{"compound": "SnGe5P6", "space_group": "Cm", "system": "at 6 GPa", "method": "DFT-r2SCAN", "electronic DOS in a window of about ±0.4 eV centered on the Fermi energy [states/eV per atom]": 0.089}